DFT results

C on N's site next to Si on B's site in BN (space group F-43m) (charge +1, spin 1/2, about C3v symmetry, nucleus: N with 3 B at 1.57 Å and 1 Si at 1.69 Å, 2.81 Å from the atom with the most spin, mean of 3 alike) was studied in r2SCAN on HSE06 geometries (remark: probably depends on the cell's size), where its ¹⁴N quadrupole coupling constant e²qQ/h equals -0.84 MHz and its local spin population from Voronoi analysis equals 0.021 electrons. Within r2SCAN on HSE06 geometries, the O-Zr pair (O$_{\mathrm{N}}$–Zr$_{\mathrm{Al}}$) in AlN (charge +1, spin 1/2, about Cs symmetry, nucleus: N with 3 Al at 1.87 to 1.88 Å and 1 Zr at 2.21 Å, 2.21 Å from the atom with the most spin) is found to have a ¹⁴N quadrupole coupling constant e²qQ/h of 0.34 MHz and a local spin population from Voronoi analysis of 0.056 electrons.